Computed values

Task: estimate the r2SCAN+rVV10 result for hexagonal NaBC (space group P6<sub>3</sub>/mmc).
Answer: theoretical density 2.70 g/cm^3, energy relative to the most stable decomposition products 12 meV/atom and E<sub>coh</sub> 5.17 eV atom⁻¹

Q: What does r2SCAN meta-GGA give for CuGa5Te8 (space group P-42m)?
A: The theoretical density is 5.59 g/cm^3, the energy relative to the most stable decomposition products is 7 meV/atom and the E<sub>coh</sub> is 2.97 eV atom⁻¹.

Q: What does r2SCAN+rVV10 give for tetragonal MgInGaTe<sub>4</sub> (space group I-4)?
A: The theoretical density is 5.12 g/cm^3, the energy relative to the most stable decomposition products is -1 meV/atom and the E<sub>coh</sub> is 3.09 eV atom⁻¹.

Task: estimate the r2SCAN meta-GGA result for orthorhombic Pb<sub>5</sub>Zr<sub>2</sub>Ti<sub>3</sub>O<sub>15</sub> (space group Pmm2).
Answer: theoretical density 7.76 g/cm^3 and E<sub>coh</sub> 5.88 eV atom⁻¹

Q: What does r2SCAN meta-GGA give for orthorhombic GdCd<sub>5</sub> (space group Cmmm)?
A: The theoretical density is 8.62 g/cm^3, the energy relative to the most stable decomposition products is 32 meV/atom, the E<sub>coh</sub> is 1.75 eV atom⁻¹ and the D(E<sub>F</sub>) is 0.39 per eV per atom.

Q: What does r2SCAN meta-GGA give for cubic Ba<sub>2</sub>CaWO<sub>6</sub>?
A: The theoretical density is 6.65 g/cm^3, the energy relative to the most stable decomposition products is -67 meV/atom and the E<sub>coh</sub> is 6.19 eV atom⁻¹.

Q: What does r2SCANh give for monoclinic La<sub>16</sub>FeO<sub>16</sub>Se<sub>3</sub>S<sub>8</sub> (space group Cm)?
A: The theoretical density is 5.53 g/cm^3 and the energy relative to the most stable decomposition products is 87 meV/atom.

Task: estimate the r2SCAN+U result for rhombohedral Ba<sub>7</sub>Ca<sub>2</sub>Mn<sub>3</sub>Nb<sub>2</sub>O<sub>20</sub> (space group R-3m).
Answer: theoretical density 5.43 g/cm^3 and energy relative to the most stable decomposition products 26 meV/atom

Q: What does r2SCAN+rVV10 give for orthorhombic CuAlTeSe (space group I2<sub>1</sub>2<sub>1</sub>2<sub>1</sub>)?
A: The theoretical density is 5.11 g/cm^3, the energy relative to the most stable decomposition products is 26 meV/atom and the E<sub>coh</sub> is 3.81 eV atom⁻¹.

Q: What does r2SCAN meta-GGA give for tetragonal YBi<sub>2</sub>O<sub>4</sub>Cl (space group P4/mmm)?
A: The theoretical density is 7.51 g/cm^3, the energy relative to the most stable decomposition products is -77 meV/atom and the E<sub>coh</sub> is 4.88 eV atom⁻¹.

Q: What does r2SCAN meta-GGA give for GdSeF (space group P4/nmm)?
A: The theoretical density is 7.71 g/cm^3, the energy relative to the most stable decomposition products is -5 meV/atom and the E<sub>coh</sub> is 5.63 eV atom⁻¹.

Task: estimate the r2SCAN meta-GGA result for orthorhombic Hf<sub>2</sub>CoCuGe<sub>2</sub> (space group Pmc2<sub>1</sub>).
Answer: theoretical density 11.20 g/cm^3, energy relative to the most stable decomposition products 15 meV/atom, E<sub>coh</sub> 5.43 eV atom⁻¹ and D(E<sub>F</sub>) 0.23 per eV per atom

Task: estimate the r2SCAN meta-GGA result for V64Al31C32Sb (space group P-6m2).
Answer: theoretical density 5.04 g/cm^3, energy relative to the most stable decomposition products 3 meV/atom, E<sub>coh</sub> 5.71 eV atom⁻¹ and D(E<sub>F</sub>) 0.59 per eV per atom

Task: estimate the r2SCAN+rVV10 result for BiSiTe3 (space group P-31m).
Answer: theoretical density 6.09 g/cm^3, energy relative to the most stable decomposition products -37 meV/atom and E<sub>coh</sub> 3.17 eV atom⁻¹

Q: What does r2SCAN meta-GGA give for trigonal HfTiAl (space group P-3m1)?
A: The theoretical density is 7.62 g/cm^3, the energy relative to the most stable decomposition products is 71 meV/atom, the E<sub>coh</sub> is 5.17 eV atom⁻¹ and the D(E<sub>F</sub>) is 0.54 per eV per atom.

Task: estimate the r2SCAN+rVV10 result for CdAs4 (space group P21/c).
Answer: theoretical density 5.68 g/cm^3, energy relative to the most stable decomposition products 4 meV/atom, E<sub>coh</sub> 2.79 eV atom⁻¹ and D(E<sub>F</sub>) 0.01 per eV per atom

Q: What does r2SCAN meta-GGA give for monoclinic Ca<sub>7</sub>NbSi<sub>2</sub>N<sub>9</sub> (space group P2<sub>1</sub>/m)?
A: The theoretical density is 3.46 g/cm^3, the energy relative to the most stable decomposition products is -30 meV/atom and the E<sub>coh</sub> is 5.26 eV atom⁻¹.

Q: What does r2SCAN+U give for ScCrO3 (space group Pnma)?
A: The theoretical density is 4.83 g/cm^3 and the energy relative to the most stable decomposition products is 23 meV/atom.

Q: What does r2SCAN meta-GGA give for rhombohedral ordered Mg<sub>0.5</sub>Hg<sub>0.5</sub>Te (space group R3m)?
A: The theoretical density is 5.76 g/cm^3, the energy relative to the most stable decomposition products is 11 meV/atom and the E<sub>coh</sub> is 2.30 eV atom⁻¹.

Q: What does r2SCAN meta-GGA give for tetragonal Ti<sub>3</sub>NbIr<sub>2</sub> (space group P4/mmm)?
A: The theoretical density is 11.03 g/cm^3, the energy relative to the most stable decomposition products is 77 meV/atom, the E<sub>coh</sub> is 6.45 eV atom⁻¹ and the D(E<sub>F</sub>) is 0.80 per eV per atom.

Q: What does r2SCAN+U give for monoclinic K<sub>2</sub>Zn<sub>2</sub>Mo<sub>3</sub>O<sub>12</sub> (space group P2<sub>1</sub>/c)?
A: The theoretical density is 3.74 g/cm^3 and the energy relative to the most stable decomposition products is -9 meV/atom.

Q: What does r2SCAN+rVV10 give for tetragonal AgCuHgSnTe<sub>4</sub> (space group I-4)?
A: The theoretical density is 6.60 g/cm^3, the energy relative to the most stable decomposition products is 9 meV/atom and the E<sub>coh</sub> is 2.82 eV atom⁻¹.

Q: What does r2SCAN meta-GGA give for cubic Tb<sub>16</sub>PdP<sub>15</sub> (space group Im-3m)?
A: The theoretical density is 6.98 g/cm^3, the energy relative to the most stable decomposition products is 21 meV/atom and the D(E<sub>F</sub>) is 0.18 per eV per atom.

Q: What does r2SCAN+rVV10 give for hexagonal NaPt<sub>2</sub>Se<sub>3</sub> (space group P6<sub>3</sub>mc)?
A: The theoretical density is 8.09 g/cm^3, the energy relative to the most stable decomposition products is -13 meV/atom and the E<sub>coh</sub> is 4.22 eV atom⁻¹.